Computed values

1. YO₂ in #141: DFT (PBEsol) heat of formation -2.5 eV/atom
2. Li₂InAsI₆ in #148: hybrid DFT (HSE06) heat of formation -0.8 eV/atom
3. Mg₄Mo₂N in #139: DFT (r2SCAN) heat of formation 0.3 eV/atom
4. Pt3Ni3GeSi5 in P4mm: DFT (PBEsol) heat of formation -0.5 eV/atom
5. Pt₃SSe₂Te₃ in #156: N12 (remark: doubtful: it includes the strain energy of another functional's geometry) heat of formation -0.3 eV/atom
6. Ni₃PtAu₂Cu₉ in #8: PET-OMat-S (machine-learned potential) heat of formation 0.1 eV/atom
7. Fe3Pd in Immm: DFT-LDA (remark: doubtful: it includes the strain energy of another functional's geometry) heat of formation 0.1 eV/atom
8. Au₃In₂ in #166: RPA@r²SCAN heat of formation -0.1 eV/atom